Calculated properties

## WTe2, sheet, +1.5% biaxial strain in its plane
GGA-PBE results
density of states N(E) averaged over approximately EF ± 0.2 eV: 0.142 states/eV per atom
E_strain: 6.469 meV per atom
mean in-plane stress (σxx + σyy)/2 (negative in compression): 1.784 N/m

## Fe2CoMn (R3m)
GGA-PBEsol results
remark: doubtful
density of states N(E) averaged over approximately EF ± 0.2 eV: 1.405 states/eV per atom
avg. Fermi velocity vF: 2.451 10⁵ m/s
near-EF spin polarization: -7.53 %
largest on-site spin moment: 2.269 μB

## MoLiN2 (R3m, no. 160), +2% biaxial strain in (10-10), no Poisson relaxation
GGA-PBE results
density of states N(E) averaged over approximately EF ± 0.2 eV: 0.649 states/eV per atom
avg. Fermi velocity vF: 2.851 10⁵ m/s
E_strain: 8.003 meV per atom
average in-plane stress (tensile positive): 6.532 GPa

## Cu2NiPt (R-3m, no. 166)
LDA results
remark: doubtful
density of states N(E) averaged over approximately EF ± 0.2 eV: 0.686 states/eV per atom

## AlAg2Li (Fm-3m, no. 225)
r²SCAN results
density of states N(E) averaged over approximately EF ± 0.2 eV: 0.259 states/eV per atom
avg. Fermi velocity vF: 12.76 10⁵ m/s

## InIr (Pm-3m, no. 221), (001)-plane biaxial strain: +3%
WC results
density of states N(E) averaged over approximately EF ± 0.2 eV: 0.595 states/eV per atom
avg. Fermi velocity vF: 3.816 10⁵ m/s

## InBP2 (P3m1, no. 156)
r2SCAN+D3(BJ) results
density of states N(E) averaged over approximately EF ± 0.2 eV: 0.079 states/eV per atom

## Fe3Ir (Cmmm, no. 65), pressure: 4 GPa
GGA-PBEsol results
density of states N(E) averaged over approximately EF ± 0.2 eV: 1.073 states/eV per atom
avg. Fermi velocity vF: 3.074 10⁵ m/s
near-EF spin polarization: -8.29 %
largest on-site spin moment: 2.538 μB

## Pt2Ge (P63/mmc), at 15 GPa
LDA results
density of states N(E) averaged over approximately EF ± 0.2 eV: 0.646 states/eV per atom

## PtAl2 (platinum dialuminide) (I4/mmm, no. 139)
GGA-PBEsol results
density of states N(E) averaged over approximately EF ± 0.2 eV: 0.242 states/eV per atom
avg. Fermi velocity vF: 9.601 10⁵ m/s

## SnGe (F222, no. 22), (100)-plane biaxial strain: -1.2%
GGA-PBEsol results
density of states N(E) averaged over approximately EF ± 0.2 eV: 0.441 states/eV per atom
E_strain: 2.737 meV per atom
average in-plane stress (tensile positive): -1.600 GPa

## RuNi3 (Pmmn), +3.38% shear strain between [001] and [100]
TPSS results
density of states N(E) averaged over approximately EF ± 0.2 eV: 1.737 states/eV per atom

## PtNi3Si4 (Pm), -1.2% biaxial strain in the (010) plane
GGA-PBE results
density of states N(E) averaged over approximately EF ± 0.2 eV: 0.277 states/eV per atom
E_strain: 2.117 meV per atom
average in-plane stress (tensile positive): -2.013 GPa

## CSi4 (R-3m, no. 166)
GGA-PBE results
density of states N(E) averaged over approximately EF ± 0.2 eV: 0.140 states/eV per atom

## Zr2NbO6 (Immm, no. 71), pressure: 4 GPa
r²SCAN results
density of states N(E) averaged over approximately EF ± 0.2 eV: 0.627 states/eV per atom

## MoSbS3 (P3m1, no. 156)
GGA-PBE results
density of states N(E) averaged over approximately EF ± 0.2 eV: 0.502 states/eV per atom

## ScSb (scandium antimonide) (P6_3/mmc, no. 194)
AM05 results
remark: doubtful
density of states N(E) averaged over approximately EF ± 0.2 eV: 0.108 states/eV per atom

## C15 Zn2Zr
WC results
density of states N(E) averaged over approximately EF ± 0.2 eV: 1.275 states/eV per atom

## TaRuBa2O6 (Fm-3m, no. 225)
r²SCAN results
density of states N(E) averaged over approximately EF ± 0.2 eV: 0.320 states/eV per atom
near-EF spin polarization: -99.77 %
largest on-site spin moment: 0.786 μB

## HgCaF3 (R3c, no. 161)
r²SCAN results
density of states N(E) averaged over approximately EF ± 0.2 eV: 0.453 states/eV per atom

## AlCuAgPt (Pmmm, no. 47)
r²SCAN results
density of states N(E) averaged over approximately EF ± 0.2 eV: 0.351 states/eV per atom
avg. Fermi velocity vF: 7.565 10⁵ m/s

## L12 TaIr3 (Pm-3m)
PBE+SOC results
density of states N(E) averaged over approximately EF ± 0.2 eV: 0.376 states/eV per atom
avg. Fermi velocity vF: 5.774 10⁵ m/s

## hexagonal nickel(II) telluride, (0001)-plane biaxial strain: -1.5%
PW91 results
density of states N(E) averaged over approximately EF ± 0.2 eV: 0.622 states/eV per atom
avg. Fermi velocity vF: 4.813 10⁵ m/s
E_strain: 4.806 meV per atom
average in-plane stress (tensile positive): -2.724 GPa

## Al5PtW2 (P4/mmm, no. 123), fixed W2NiAl5 cell
LDA results
density of states N(E) averaged over approximately EF ± 0.2 eV: 0.482 states/eV per atom